Calculated properties

Formula	Space group	Method	Result
Ag$_6$Au$_2$Al	No. 12	DFT (r2SCAN)	average Bader volume of Ag 17.2 Å³; average Bader volume of Au 21.9 Å³; average Bader volume of Al 7.8 Å³
SrCaGa	No. 62	DFT (r2SCAN)	atomic volume 33.7 Å³/atom